First-principles data

| crystal | symmetry | method | result |
|---|---|---|---|
| VSbO2Br | P2_1/m | r2SCAN+U | sizes of spin moments (with spin-orbit coupling, V) 2.25 μB |
| Rb2UI5Cl | I4mm | r2SCAN+U | sizes of spin moments (with spin-orbit coupling, U) 1.78 μB |
| La2CuIrO6 | C2/m | r2SCAN meta-GGA | sizes of spin moments (with spin-orbit coupling, Cu) 0.60 μB |
| Na3UGe2Te6 | C2/m | r2SCAN+rVV10 | sizes of spin moments (with spin-orbit coupling, U) 1.51 μB |